Computed values

Calculations on a (100) slab of Pb2 Pd1 Sn2 (#13) (film thickness 12.0 Å) with DFT-PBE yield a mean distance to the closest neighbouring atom of 2.850 angstrom, a slab thickness between the outermost nuclei of 9.047 angstrom and a shortest interatomic contact of 2.784 angstrom.
Calculations on Mo4S5SeTe2 (Cm) with r²SCAN+D3(BJ) yield an average electron effective mass of 0.61 m_0.
Calculations on Ge1 Mg2 O6 Si1 (#146) with PBE+D3 yield a computed energy gap of 5.1 eV.
With r²SCAN+SOC, we obtain for the (10-10) surface of MoNbAs2 (P-3m1) (8.6 Å film) (remark: doubtful: it includes the strain energy of another functional's geometry) a γ_surf of 1.5 J m⁻².
With DFT-PBEsol, we obtain for Li2TaNbO6 (R3) a computed energy gap of 3.5 eV.
Calculations on a (110) slab of beta-GaN (film thickness 9.5 Å) with PBEsol+D3(BJ) yield a computed Eg (direct) of 1.821 eV. In experiments on bulk GaN (zincblende, F-43m), the band gap is 3.3 eV (0 K).
Calculations on C at the N position (C_N) (site 1 of 3) in In1 N8 Sc7 (#12) (12.5% C-doped) with DFT-PBE yield a unit cell dimension a of 11.18 angstrom, a lattice constant b of 6.435 angstrom, a c-axis length of 5.596 angstrom, a ⟨d⟩ from the doped site to its 6 NNs of 2.289 angstrom and a per-atom volume change ΔV/V0 of 1.440 %.
Calculations on an ultrathin sheet of C1 Ge1 Pb1 Te1 (#160) (1L nanosheet) with DFT (LDA) yield an energy of cleavage of 0.4 J m⁻².
Calculations on a (110) slab of Hf1 Ti3 (#123) (film thickness 10.6 Å) with MACE-MPA-0 (machine-learned potential) yield a γ_surf of 1.5 J m⁻².
Calculations on the (110) surface of PtCoGeSi (P4mm) (7.0 Å film) with DFT (LDA) (remark: doubtful: it includes the strain energy of another functional's geometry) yield a γ_surf of 1.1 J m⁻².
Calculations on neutral W on the Te site (W_Te) in a sheet of Se1 Te1 W1 (supercell size: 36 atoms) with DFT-PBE (remark: doubtful) yield a workfunction of 4.2 eV.
With HSE06@PBE, we obtain for a (110) slab of tetragonal LiBO2 (film thickness 7.4 Å) an ionisation energy of 7.9 eV.
Calculations on neutral As on the P site (As_P) in As1 Nb1 P1 Ta1 (#44) (supercell size: 36 atoms) with DFT-PBEsol yield an average outward movement of the atoms coordinating the defect site of 0.043 angstrom and a maximum atomic displacement in the host lattice of 0.045 angstrom.
With DFT-PBE, we obtain for neutral C on the N site (C_N) in C1 N2 Nb3 (#155) (24-atom cell, μi = μi(pure element)) (remark: doubtful: it includes the strain energy of another functional's geometry) a formation enthalpy of 2.2 eV.
Calculations on a sheet of WSSe (Cm) (2 layers) with optB86b-vdW (remark: doubtful) yield an ionisation energy of 5.4 eV.
Calculations on HfZr3O4S2Te2 (P1) with MACE-MPA-0 (machine-learned potential) yield a ΔEf of -2.3 eV per atom.